DFT results

| compound | space group | method | γ_surf [J/m^2] |
|---|---|---|---|
| tetragonal Mg4Zn3O7(112) surface | I4/mmm, No. 139 | DFT-r2SCAN | 1.14 |